Calculated properties

the gas-phase dissociation VH(NHMe)3 → VH(NHMe)2 + NHMe; B2GP-PLYP-D3(BJ)//ωB97X-D3(BJ) (remark: not checked against measurements); bond dissociation energy at 0 K 3.36 eV
the gas-phase dissociation BCl2(NC4H8) → BCl(NC4H8) + Cl, ligand: pyrrolidino; B2GP-PLYP-D3(BJ)//ωB97X-D3(BJ) (remark: not checked against measurements); bond dissociation energy at 0 K 5.15 eV
gas-phase dissociation Ni(allyl)(hfac) → Ni(allyl) + hfac, hfac: hexafluoroacetylacetonato; ωB97M-V//ωB97X-D3(BJ) (remark: not checked against measurements); bond dissociation energy at 0 K 4.83 eV
gas-phase dissociation NbF4(NHtBu) → NbF3(NHtBu) + F; PBE0-D3(BJ)//ωB97X-D3(BJ) (remark: not checked against measurements); bond dissociation energy at 0 K 5.10 eV
gas-phase dissociation MnCp(C2H4)(CO)2 → MnCp(C2H4)(CO) + CO; PBE0-D3(BJ)//ωB97X-D3(BJ) (remark: not checked against measurements; the double hybrid and the other functionals disagree; a ground state's spin is unsure); bond dissociation energy at 0 K 1.44 eV
gas-phase dissociation SeCl(NHtBu) → Se(NHtBu) + Cl; r2SCAN-D4//ωB97X-D3(BJ) (remark: not checked against measurements); bond dissociation energy at 0 K 2.58 eV
the gas-phase dissociation CoEt(CO)4 → Co(CO)4 + C2H5; B2GP-PLYP-D3(BJ)//ωB97X-D3(BJ) (remark: not checked against measurements; the double hybrid and the other functionals disagree; spin-contaminated); bond dissociation energy at 0 K 2.88 eV
gas-phase dissociation MoCl2(NCMe)2 → MoCl(NCMe)2 + Cl, NCMe: acetonitrile; ωB97M-V//ωB97X-D3(BJ) (remark: not checked against measurements; far from the other functionals); bond dissociation energy at 0 K 3.25 eV